Crystal; Case; Method; Remark; Quadrupole coupling C_Q of ¹¹⁵In [MHz]; Field-gradient asymmetry η
amorphous In-Zn mixed oxide with a molar In-to-Zn ratio of 1:1; "In atom (bonded to 5 O; 3.88 Å from the defect) at interstitial H (charge -1; as H on metal; nearest metals Zn at 1.7 Å, Zn at 1.8 Å, In at 2.2 Å, Zn at 3.3 Å and Zn at 3.3 Å)"; r2SCAN; "such values missed their lab check, which had only other elements; a learned potential made the glass; usually not the lowest form at this charge; includes a lasting rearrangement of the glass; the sign means little, as η is near 1"; -103; 0.90